Calculated properties

Ag2In2SiS6 in Cc, monoclinic, Ga_Si, 1/4 substitution by r²SCAN -> theoretical widest gap near the Fermi level 1.373 eV, theoretical gap between filled and empty levels 0.000 eV; vs experiment: undoped Ag2In2SiS6 (monoclinic, Cc): band gap 2.41 eV
thortveitite-type indium germanate by r2SCAN0+SOC -> theoretical widest gap near the Fermi level 5.185 eV, theoretical gap between filled and empty levels 5.185 eV; vs experiment: band gap 4.43 eV
ZnC2O4 in P21/c, Hg substituting for Zn, 1 in 6 by DSH -> theoretical widest gap near the Fermi level 7.062 eV, theoretical gap between filled and empty levels 7.062 eV
Hf3N2O3 in Cmc21, orthorhombic, C_N (3-fold site), 1/8 substitution by DFT-LDA -> theoretical widest gap near the Fermi level 2.058 eV, theoretical gap between filled and empty levels 0.215 eV
RbKS in Pnma, orthorhombic, Cs_Rb, 1/8 substitution by TASK -> theoretical widest gap near the Fermi level 5.175 eV, theoretical gap between filled and empty levels 5.175 eV
Rb4MnBr6 in R-3c, neutral O interstitial, 44-atom cell by r2SCAN0 -> theoretical widest gap near the Fermi level 4.939 eV, theoretical gap between filled and empty levels 4.939 eV, net spin moment of the cell 20 μB, largest spin moment on one atom 4.719 μB
SrBiFeTiO6 in R3, rhombohedral, Se_O (next to 1 Fe and 1 Ti), 1/24 substitution by DD-r2SCANH (remark: not the ground state) -> theoretical widest gap near the Fermi level 2.671 eV, theoretical gap between filled and empty levels 2.671 eV, net spin moment of the cell 20 μB, largest spin moment on one atom 4.027 μB
AsTeS2 in P1, triclinic by r²SCAN -> theoretical widest gap near the Fermi level 1.438 eV, theoretical gap between filled and empty levels 1.438 eV
PdAg2F5 in P-1, neutral Pd vacancy, 32-atom cell by GGA-PBEsol -> theoretical widest gap near the Fermi level 0.315 eV, theoretical gap between filled and empty levels 0.000 eV
ordered In2.5Ga0.5F4 in I-4, tetragonal, neutral V_In (8-fold site), 28-atom host supercell by HSE -> theoretical widest gap near the Fermi level 1.395 eV, theoretical gap between filled and empty levels 0.000 eV
scandium aluminate perovskite in Pnma, orthorhombic, S_O (site 2 of 2), 1/24 substitution by HSE -> theoretical widest gap near the Fermi level 5.719 eV, theoretical gap between filled and empty levels 5.719 eV
wolframite-type magnesium tungstate by PBE0@PBE -> theoretical widest gap near the Fermi level 5.855 eV, theoretical gap between filled and empty levels 5.855 eV; vs experiment: band gap 4.06 eV (wolframite, direct, optical absorption)
In3Ga2P4Sb in P1 by HSE -> theoretical widest gap near the Fermi level 1.069 eV, theoretical gap between filled and empty levels 1.069 eV
Hg2SO4 (mercurous sulfate) in P2/c, monoclinic by TPSS -> theoretical widest gap near the Fermi level 2.076 eV, theoretical gap between filled and empty levels 2.076 eV
InNbO4 (indium niobate) in P2/c, monoclinic, Cd_Nb, 1/4 substitution by HSE -> theoretical widest gap near the Fermi level 2.658 eV, theoretical gap between filled and empty levels 0.702 eV, net spin moment of the cell 3 μB, largest spin moment on one atom 0.741 μB
ordered Sn0.5Ge0.5S0.375Se0.625 in Pm, monoclinic, Te_S (site 2 of 3), 1/6 substitution by PBE0 -> theoretical widest gap near the Fermi level 1.777 eV, theoretical gap between filled and empty levels 1.777 eV